First-principles data

trigonal La3Cr5TiO14 in P321, no. 150; PBE+U; net spin moment: 0.7 μB per atom